Computed values

HSE gives O vacancy with 2 added H atoms near the amorphous HfO2/amorphous SiO2 interface (2.7 Å into the amorphous HfO2 from interface 1) (remark: one site in one model; the glass itself may hold the carrier; this method missed its lab check) a 0/-2 trap level above the valence band edge of amorphous HfO2 of 4.86 eV.